We ran detailed balance with unit sticking on rev-vdW-DF2 on the cyclic adsorbate CH(SiI3)CHCHCHCH on the silicon-terminated (011) facet of RhSi (MnP-type phase, lattice constants b < a < c) (remark: this method missed its lab check on binding energies) and found that its desorption rate constant at 200 °C, log10(k/s⁻¹) is 0.2, its desorption rate constant at 300 °C, log10(k/s⁻¹) is 3.6 and its desorption rate constant at 400 °C, log10(k/s⁻¹) is 6.0.
When adsorbed HF on the Ni-terminated (100) surface of δ-Ni2Si (axis convention b < a < c) is calculated with detailed balance with unit sticking on optB88-vdW//rev-vdW-DF2 (remark: the same calculation in rev-vdW-DF2 missed its lab check on binding energies), the desorption rate constant at 200 °C, log10(k/s⁻¹) is 11.4, the desorption rate constant at 300 °C, log10(k/s⁻¹) is 11.8 and the desorption rate constant at 400 °C, log10(k/s⁻¹) is 12.1.
We ran detailed balance with unit sticking on r2SCAN+rVV10//rev-vdW-DF2 on Al(N(CH3)2)Cl2 adsorbed on Al-terminated Al3Ta(110) (remark: the same calculation in rev-vdW-DF2 missed its lab check on binding energies) and found that its desorption rate constant at 200 °C, log10(k/s⁻¹) is -11.8, its desorption rate constant at 300 °C, log10(k/s⁻¹) is -6.6 and its desorption rate constant at 400 °C, log10(k/s⁻¹) is -3.0.
When H2(ads) on Mo(111) is calculated with detailed balance with unit sticking on optB88-vdW//rev-vdW-DF2 (remark: the same calculation in rev-vdW-DF2 missed its lab check on binding energies), the desorption rate constant at 200 °C, log10(k/s⁻¹) is 12.8, the desorption rate constant at 300 °C, log10(k/s⁻¹) is 13.0 and the desorption rate constant at 400 °C, log10(k/s⁻¹) is 13.2.
We ran detailed balance with unit sticking on RPBE//rev-vdW-DF2 on HF adsorbed on Si-terminated C54-TiSi2(111) (remark: the same calculation in rev-vdW-DF2 missed its lab check on binding energies) and found that its desorption rate constant at 200 °C, log10(k/s⁻¹) is 13.5, its desorption rate constant at 300 °C, log10(k/s⁻¹) is 13.5 and its desorption rate constant at 400 °C, log10(k/s⁻¹) is 13.4.
We ran detailed balance with unit sticking on rev-vdW-DF2 on Si2Cl6 on the mixed nickel/silicon-terminated NiSi (111) surface (remark: this method missed its lab check on binding energies) and found that its desorption rate constant at 200 °C, log10(k/s⁻¹) is 11.8, its desorption rate constant at 300 °C, log10(k/s⁻¹) is 12.6 and its desorption rate constant at 400 °C, log10(k/s⁻¹) is 13.2.
When c-C(CH2)CHCHCHCH/Pt(111) is calculated with detailed balance with unit sticking on RPBE//rev-vdW-DF2 (remark: the same calculation in rev-vdW-DF2 missed its lab check on binding energies), the desorption rate constant at 200 °C, log10(k/s⁻¹) is 3.1, the desorption rate constant at 300 °C, log10(k/s⁻¹) is 5.8 and the desorption rate constant at 400 °C, log10(k/s⁻¹) is 7.7.
When NH3 on the mixed silicon/titanium-terminated Ti5Si3 (0001) surface is calculated with detailed balance with unit sticking on optB88-vdW//rev-vdW-DF2 (remark: the same calculation in rev-vdW-DF2 missed its lab check on binding energies; the program warned about an electronic state), the desorption rate constant at 200 °C, log10(k/s⁻¹) is 3.1, the desorption rate constant at 300 °C, log10(k/s⁻¹) is 5.3 and the desorption rate constant at 400 °C, log10(k/s⁻¹) is 6.7.
We ran detailed balance with unit sticking on optB88-vdW//rev-vdW-DF2 on CH3CHCCCH2/RuSi(110) (CsCl-type, Ru/Si-terminated) (remark: the same calculation in rev-vdW-DF2 missed its lab check on binding energies) and found that its desorption rate constant at 200 °C, log10(k/s⁻¹) is -4.5, its desorption rate constant at 300 °C, log10(k/s⁻¹) is -0.3 and its desorption rate constant at 400 °C, log10(k/s⁻¹) is 2.6.
We ran detailed balance with unit sticking on rev-vdW-DF2 on Si2Cl6 on Si-terminated hexagonal MoSi2(10-11) (remark: this method missed its lab check on binding energies) and found that its desorption rate constant at 200 °C, log10(k/s⁻¹) is 11.7, its desorption rate constant at 300 °C, log10(k/s⁻¹) is 12.5 and its desorption rate constant at 400 °C, log10(k/s⁻¹) is 13.0.
We ran detailed balance with unit sticking on r2SCAN+rVV10//rev-vdW-DF2 on AlH(CH3)2 adsorbed on Al-terminated γ-TiAl(110) (remark: the same calculation in rev-vdW-DF2 missed its lab check on binding energies; the slab's lower magnetic state isn't used) and found that its desorption rate constant at 200 °C, log10(k/s⁻¹) is -0.8, its desorption rate constant at 300 °C, log10(k/s⁻¹) is 2.4 and its desorption rate constant at 400 °C, log10(k/s⁻¹) is 4.6.
We ran detailed balance with unit sticking on r2SCAN+rVV10//rev-vdW-DF2 on Al(CH3)3 adspecies on the Al termination of Al3Ti(110) (remark: the same calculation in rev-vdW-DF2 missed its lab check on binding energies; some starts fell apart, so it may be short-lived) and found that its desorption rate constant at 200 °C, log10(k/s⁻¹) is 6.9, its desorption rate constant at 300 °C, log10(k/s⁻¹) is 8.8 and its desorption rate constant at 400 °C, log10(k/s⁻¹) is 10.1.
We ran detailed balance with unit sticking on optB88-vdW//rev-vdW-DF2 on Cl_ad on the Al/Rh-terminated (110) facet of RhAl (remark: the same calculation in rev-vdW-DF2 missed its lab check on binding energies) and found that its desorption rate constant at 200 °C, log10(k/s⁻¹) is -22.6, its desorption rate constant at 300 °C, log10(k/s⁻¹) is -16.2 and its desorption rate constant at 400 °C, log10(k/s⁻¹) is -11.7.
We ran detailed balance with unit sticking on rev-vdW-DF2 on Si3H8 adspecies on the Si termination of Mo3Si(110) (remark: this method missed its lab check on binding energies) and found that its desorption rate constant at 200 °C, log10(k/s⁻¹) is -3.7, its desorption rate constant at 300 °C, log10(k/s⁻¹) is 0.3 and its desorption rate constant at 400 °C, log10(k/s⁻¹) is 3.1.
We ran detailed balance with unit sticking on rev-vdW-DF2 on BH2OH(ads) on W(110) (remark: this method missed its lab check on binding energies) and found that its desorption rate constant at 200 °C, log10(k/s⁻¹) is -7.0, its desorption rate constant at 300 °C, log10(k/s⁻¹) is -2.7 and its desorption rate constant at 400 °C, log10(k/s⁻¹) is 0.3.
We ran detailed balance with unit sticking on r2SCAN+rVV10//rev-vdW-DF2 on SiCl4(ads) on Rh(111) (remark: the same calculation in rev-vdW-DF2 missed its lab check on binding energies; the slab's lower magnetic state isn't used) and found that its desorption rate constant at 200 °C, log10(k/s⁻¹) is 7.8, its desorption rate constant at 300 °C, log10(k/s⁻¹) is 9.1 and its desorption rate constant at 400 °C, log10(k/s⁻¹) is 9.9.
We ran detailed balance with unit sticking on rev-vdW-DF2 on CH2CCH2 adsorbed on Al-terminated θ-CuAl2(001) (remark: this method missed its lab check on binding energies) and found that its desorption rate constant at 200 °C, log10(k/s⁻¹) is -4.4, its desorption rate constant at 300 °C, log10(k/s⁻¹) is -0.6 and its desorption rate constant at 400 °C, log10(k/s⁻¹) is 2.1.
When SiH2Cl2 on the mixed cobalt/silicon-terminated CoSi (100) surface is calculated with detailed balance with unit sticking on rev-vdW-DF2 (remark: this method missed its lab check on binding energies; some starts fell apart, so it may be short-lived), the desorption rate constant at 200 °C, log10(k/s⁻¹) is -0.3, the desorption rate constant at 300 °C, log10(k/s⁻¹) is 2.7 and the desorption rate constant at 400 °C, log10(k/s⁻¹) is 4.7.
When Ru(tmm)(CO)3 adsorbed on Ru(10-11) (tmm: trimethylenemethane) is calculated with detailed balance with unit sticking on rev-vdW-DF2 (remark: this method missed its lab check on binding energies), the desorption rate constant at 200 °C, log10(k/s⁻¹) is -27.2, the desorption rate constant at 300 °C, log10(k/s⁻¹) is -19.1 and the desorption rate constant at 400 °C, log10(k/s⁻¹) is -13.4.
When SiH4(ads) on Ni(111) is calculated with detailed balance with unit sticking on RPBE//rev-vdW-DF2 (remark: the same calculation in rev-vdW-DF2 missed its lab check on binding energies; some starts fell apart, so it may be short-lived), the desorption rate constant at 200 °C, log10(k/s⁻¹) is 3.7, the desorption rate constant at 300 °C, log10(k/s⁻¹) is 5.6 and the desorption rate constant at 400 °C, log10(k/s⁻¹) is 6.9.
When CO2(ads) on Cu(111) is calculated with detailed balance with unit sticking on r2SCAN+rVV10//rev-vdW-DF2 (remark: the same calculation in rev-vdW-DF2 missed its lab check on binding energies), the desorption rate constant at 200 °C, log10(k/s⁻¹) is 11.9, the desorption rate constant at 300 °C, log10(k/s⁻¹) is 12.1 and the desorption rate constant at 400 °C, log10(k/s⁻¹) is 12.3.
We ran detailed balance with unit sticking on optB88-vdW//rev-vdW-DF2 on Hdmap adsorbed on Si-terminated NiSi2(111) (Hdmap: 1-dimethylamino-2-propanol) (remark: the same calculation in rev-vdW-DF2 missed its lab check on binding energies) and found that its desorption rate constant at 200 °C, log10(k/s⁻¹) is 6.7, its desorption rate constant at 300 °C, log10(k/s⁻¹) is 8.6 and its desorption rate constant at 400 °C, log10(k/s⁻¹) is 9.8.
When surface-bound CH3F on (001)-oriented, Mo/N-terminated beta-phase Mo2N is calculated with detailed balance with unit sticking on r2SCAN+rVV10//rev-vdW-DF2 (remark: the same calculation in rev-vdW-DF2 missed its lab check on binding energies), the desorption rate constant at 200 °C, log10(k/s⁻¹) is 9.1, the desorption rate constant at 300 °C, log10(k/s⁻¹) is 10.1 and the desorption rate constant at 400 °C, log10(k/s⁻¹) is 10.7.
We ran detailed balance with unit sticking on r2SCAN+rVV10//rev-vdW-DF2 on surface-bound Al(CH3CH(CH2)CH3)3 on Al3Sc (111), Al/Sc-terminated (remark: the same calculation in rev-vdW-DF2 missed its lab check on binding energies) and found that its desorption rate constant at 200 °C, log10(k/s⁻¹) is 2.4, its desorption rate constant at 300 °C, log10(k/s⁻¹) is 5.2 and its desorption rate constant at 400 °C, log10(k/s⁻¹) is 7.2.